Computed values

Within HSE06, antisite indium on the phosphorus sublattice in indium monophosphide (charge +1, spin 3/2, about Td symmetry, nucleus: In with 4 In at 2.84 to 2.85 Å, part of the defect and with the most spin) (remark: the isotropic part lacks core polarization) is found to have a principal ¹¹⁵In hyperfine value (smallest in size) of -233 MHz, a principal ¹¹⁵In hyperfine value (middle in size) of -233 MHz and a principal ¹¹⁵In hyperfine value (largest in size) of -233 MHz.